Calculated properties

Pb5Bi2O8 (P1) by r2SCAN+rVV10 → theoretical lowest direct bandgap 2.29 eV
LiPF6 (P312) by HSE06 hybrid DFT → theoretical lowest direct bandgap 10.77 eV
Li2PtAs2 (P21/c) by HSE06 hybrid DFT → theoretical lowest direct bandgap 0.32 eV
PdBrCl (P-1) by HSE06 hybrid DFT → theoretical lowest direct bandgap 2.42 eV
Rb2NaIrH6 (Fm-3m) by HSE06 hybrid DFT → theoretical lowest direct bandgap 3.67 eV
LiLuO2 (P21/c) by HSE06 hybrid DFT → theoretical lowest direct bandgap 6.05 eV
FeOCl (Pca21) by r2SCAN+U → theoretical lowest direct bandgap 2.49 eV
FeSbO4 (Cm) by PBE+U → theoretical lowest direct bandgap 1.25 eV